DFT results

HSE06 gives rhombohedral PtAgCu$_5$Al [R3m, no. 160] a density of electronic states g(E) within roughly 0.2 eV on either side of the Fermi level of 0.272 states/eV per atom.
r²SCAN gives the (11$\bar{2}$0) rhombohedral CoPtGe$_4$ surface [R$\bar{3}$m, no. 166] (8.1-Å-thick slab) a density of electronic states g(E) within roughly 0.2 eV on either side of the Fermi level of 0.523 states/eV per atom.
PBEsol+SOC predicts that tetragonal LaTiGe [P4/nmm, no. 129] has a density of electronic states g(E) within roughly 0.2 eV on either side of the Fermi level of 1.266 states/eV per atom, a maximum site-projected spin moment of 0.112 μB and a maximum on-site orbital magnetic moment (absolute value) of 0.002 μB.
WC predicts that the (10-10) surface of VCu2 [P6/mmm] (17.9 Å film) has a density of electronic states g(E) within roughly 0.2 eV on either side of the Fermi level of 0.743 states/eV per atom.
r²SCAN predicts that tetragonal AgIn$_4$ [I4/m, no. 87] has a density of electronic states g(E) within roughly 0.2 eV on either side of the Fermi level of 0.423 states/eV per atom.
r2SCAN+SOC predicts that the (100) tetragonal LaAuAgGe$_2$ surface [I$\bar{4}$m2, no. 119] (6.5-Å-thick slab) has a density of electronic states g(E) within roughly 0.2 eV on either side of the Fermi level of 0.477 states/eV per atom.
BEEF-vdW predicts that the (110) monoclinic Sr$_3$NiAu surface [C2/m, no. 12] (12.0-Å-thick slab) has a density of electronic states g(E) within roughly 0.2 eV on either side of the Fermi level of 0.857 states/eV per atom.
rVV10 predicts that a freestanding sheet of 1T-palladium diselenide (4 layers thick) has a density of electronic states g(E) within roughly 0.2 eV on either side of the Fermi level of 0.432 states/eV per atom.
r²SCAN predicts that the (001) monoclinic ZrGa$_2$Al$_3$ surface [C2/c, no. 15] (3.9-Å-thick slab) has a density of electronic states g(E) within roughly 0.2 eV on either side of the Fermi level of 0.404 states/eV per atom.
r2SCAN+SOC predicts that the (100) tetragonal AuCu$_2$SiS$_4$ surface [I$\bar{4}$2m, no. 121] (5.4-Å-thick slab) has a density of electronic states g(E) within roughly 0.2 eV on either side of the Fermi level of 0.854 states/eV per atom.
PBEsol gives a film with its surfaces parallel to the (001) planes of BaMg$_2$Au (thickness t ≈ 13 Å (ordered-cell indices), In substitution at the outermost Mg sites) a density of electronic states g(E) within roughly 0.2 eV on either side of the Fermi level of 0.731 states/eV per atom.
LDA gives the (110) surface of Co4NiAl5 [P4/mmm] (8.0 Å film) a density of electronic states g(E) within roughly 0.2 eV on either side of the Fermi level of 0.648 states/eV per atom.
HSE06 predicts that VGeSb [P4/nmm] has a density of electronic states g(E) within roughly 0.2 eV on either side of the Fermi level of 0.159 states/eV per atom.
r²SCAN predicts that the (110) surface of Pt4Cu [I4/m] (8.6 Å film) has a density of electronic states g(E) within roughly 0.2 eV on either side of the Fermi level of 1.312 states/eV per atom.
PBEsol predicts that the (001) monoclinic CuAu$_2$Te$_4$ surface [C2/m, no. 12] (12.1-Å-thick slab) has a density of electronic states g(E) within roughly 0.2 eV on either side of the Fermi level of 0.508 states/eV per atom.
r²SCAN predicts that the (100) face of tetragonal neptunium (Np) [P4/nmm, no. 129] (6.8-Å-thick slab) has a density of electronic states g(E) within roughly 0.2 eV on either side of the Fermi level of 2.623 states/eV per atom.